First-principles data

## AgHgCdInS4 (Pc)
HSE06 hybrid DFT results
frequency of the highest optical mode at Γ calculated with the HSE06 hybrid functional, neglecting LO–TO splitting: 320 cm⁻¹
HSE06 integrated intensity of the strongest infrared band: 476 km/mol per formula unit
summed intensity of all IR-active modes per unit volume with the HSE06 hybrid functional: 11.59 km/mol per Å³
relative contribution of the most intense peak to the total infrared intensity at the HSE06 level: 20 %
wavenumber of the most intense infrared band calculated with HSE06: 203 cm⁻¹

## TiWC2 (R-3m)
HSE06 hybrid DFT results
computed energy band gap: 0.00 eV

## LiCuSc2O2Se2 (P-4m2), temperature: 600, bands: hse06, doping: 21
Boltzmann transport with scattering in proportion to the density of states (r²SCAN's bands fitted to HSE06's, without spin-orbit coupling) results
Seebeck coefficient at 600 K and an electron concentration of 10²¹ cm⁻³ with a scattering rate proportional to the density of states: -119 μV/K
Seebeck coefficient at 600 K and a hole concentration of 10²¹ cm⁻³ with a scattering rate proportional to the density of states: 141 μV/K

## SrCo12B6 (R-3m)
r2SCAN meta-GGA results
computed energy band gap: 0.00 eV

## Cs2NaSn3Sb3 (P3m1), temperature: 600, bands: hse06, carriers: electrons, doping: 19
phonons at Γ and the response to a field (r²SCAN+rVV10) results
relative permittivity εr (static, AMSET input): 12.9
effective polar phonon frequency in energy units: 12 meV

## AgAuInAlTe4 (I-4)
r²SCAN+rVV10 results
K0: 51 GPa

## Sr3(AsO4)2 (R-3m), (01-15) surface
r2SCAN meta-GGA results
surface energy: 0.75 J/m2

## Mg(OH)Br (hydroxymagnesium bromide) (P63mc)
r²SCAN+rVV10 results
mean atomic volume: 13.9 A^3/atom